First-principles data

At the hybrid DFT (HSE06) level, cubic TiS2 (Fd-3m) (-2.25% biaxial strain in the (110) plane, other dimensions held) shows an E_strain of 9.714 meV atom⁻¹ and a mean in-plane stress σ∥ (positive = tensile) of -3.083 GPa.

At the DFT (PBEsol) level, trigonal Y3PdHg2 (P-3m1) shows a DOS within ~0.2 eV of EF of 0.592 states/eV per atom, a Hill shear modulus of 31.21 GPa, a polycrystalline Young's modulus (Hill) of 83.13 GPa, a C11 of 126.9 GPa, a C12 of 64.56 GPa and a C13 of 55.22 GPa.